DFT results

compound, system, functional, remark, core-level In 3d5/2 binding-energy shift (relative to the substrate's own line) [eV]
bare amorphous InGaZnO4, "surface In atom (bonded to 4 O, and to F of the adsorbate; 1.0 Å below the adsorbate-free surface's top heavy atom) beside intact adsorbed XeF2, coverage 0.86 per nm²", HSE06 ΔSCF on r²SCAN+rVV10 geometries, "its lab check passed, but had no case like this; one small patch, and a learned potential made the glass; at best metastable, as a reacted form is lower", -0.30